crystal	space group	case	method	remark	hole effective mass (harmonic mean over directions) [m_0]
ZrSiC2	R3m	-	optB88-vdW	-	0.700
ZrSnSSe3	P3m1	(0001) plane strained biaxially by +2.4%, remaining dimensions unchanged	PBEsol	-	0.662
TiSiO4	P-3m1	-	PBEsol	-	1.141
Cd4HfSnO8	P2/m	-1% biaxial strain in the (010) plane	PBEsol	doubtful	1.936